Calculated properties

## InGaZnO4 (amorphous, low density, 5.24 g/cm³), O atom (neighbours Ga at 1.85 Å (which has 4 O), Ga at 1.99 Å (5 O), In at 2.23 Å (6 O), In at 2.47 Å (5 O); 3.33 Å from the defect) at an O vacancy (charge +2; the missing O was bonded to 2 Ga and 1 Zn; nearest metals Zn at 2.3 Å, Ga at 2.5 Å, Ga at 2.7 Å, In at 3.3 Å and Ga at 3.8 Å), broadening of 1 eV, energy axis shifted so the ZnO peak matches experiment
r2SCAN with a full core hole results
remark: such values missed their lab check; a learned potential made the glass; includes a lasting rearrangement of the glass
leading-edge position of the O K-edge XAS at σ_abs = 0.25 Mb: 532.12 eV
absorption-weighted mean photon energy ⟨E⟩ at the O K edge from 528 to 548 eV: 538.73 eV
oxygen K-edge absorption peak energy (1st of 4 peaks): 533.8 eV
energy of the 2nd of 4 maxima in the oxygen K-edge X-ray absorption spectrum: 537.5 eV
photon energy at the 3rd of 4 O K-edge absorption maxima: 539.6 eV
O K-edge XAS peak position (4th of 4 peaks): 541.2 eV